Within r2SCAN with spin–orbit coupling, tetragonal Tl3MnCl5 (space group I4/mcm, no. 140) is found to have a magnetic anisotropy constant of 0.023 MJ/m³ and a magnetic anisotropy energy of 0.036 meV per magnetic atom.

Within r2SCAN+rVV10 shifted to the HSE06 gap, triclinic Rb4PdP2S8 (space group P-1, no. 2) is found to have a refractive index at 589 nm (at 27° from b) of 2.03, a refractive index at 589 nm (at 11° from a) of 2.04 and a refractive index at 589 nm (at 36° from c) of 2.30.

tetragonal Mg4ZrZn5 (space group P4/mmm, no. 123) was studied in DFT (r2SCAN), where its volume equals 17.4 Å³ per atom.

trigonal CrSnTaO6 (space group P-31c, no. 163) was studied in r2SCAN+U, where its Curie Weiss temperature equals -12 K.

Within r2SCAN+U+rVV10, TlSrTiBr6 (space group Cc) is found to have a magnetisation of 0.043 T.

Within r2SCAN+U, triclinic Yb2CoOsO6 (space group P-1, no. 2) is found to have a volume of 11.7 Å³ per atom.

tetragonal Ti2CrCoRh2Al2 (space group P-4m2, no. 115) was studied in DFT (r2SCAN), where its interband ε2 (3 eV) equals 23 and its interband ε2 (5 eV) equals 10.

tetragonal LaPtGa2Si (space group I4mm, no. 107) was studied in DFT (r2SCAN), where its shear modulus equals 50.7 GPa, its Young's modulus equals 130 GPa, its Poisson ratio equals 0.29, its density equals 8.54 g/cm³, its hydrostatic bulk modulus equals 101 GPa and its universal anisotropy index equals 0.14.

Within r2SCAN+U, cubic Cu3Ru4O12 (space group Im-3, no. 204) is found to have a mean Bader basin volume (Cu) of 8.9 Å³, a mean Bader basin volume (Ru) of 10.3 Å³ and a mean Bader basin volume (O) of 10.8 Å³.

trigonal TlSrHoCl6 (space group P-31c, no. 163) was studied in r2SCAN+rVV10 shifted to the HSE06 gap, where its refractive index at long wavelengths equals 1.74, its electronic permittivity equals 3.02, its refractive index at 589 nm equals 1.77, its birefringence at long wavelengths equals 0.023, its birefringence at 589 nm equals 0.024 and its Abbe number equals 33.

Within DFT (r2SCAN), tetragonal Y3ScIn4 (space group P4/mmm, no. 123) is found to have a reflectance (450 nm) of 60 %, a reflectance (550 nm) of 58 %, a reflectance (633 nm) of 58 % and a reflectance (650 nm) of 59 %.

Within DFT (r2SCAN), MoMnFeAl (space group F-43m) is found to have an energy of formation of -0.11 eV per atom.